1. the third transition state in the aqueous cleavage of the Sn-N bond of Sn(OH)3-NHSn(OH)3 (a cluster model of the oxidised surface of a nitride of Sn) by HF2⁻, 3 further explicit waters, etchant at 1 mol/L, a path on which the metal first binds the new group; at this point: Sn-N breaks: B3LYP-D4/C-PCM tin–nitrogen separation along the bond to the leaving group 3.139 Å, magnitude of the imaginary frequency ν‡ 124 cm⁻¹